First-principles data

Compound  Space group  Method  Remark  Result
V3GaO6  R3  r2SCAN  -  density 5.304 g/cc; average nearest-neighbor distance 1.948 Å; unit-cell edge length a 5.006 Å; lattice parameter c 13.78 Å; average Ga-site bond length (6 nearest neighbors) 2.009 Å
TiMg  P4/nmm  optB88-vdW  doubtful  mean Fermi velocity ⟨v_F⟩ 2.969 10⁵ m/s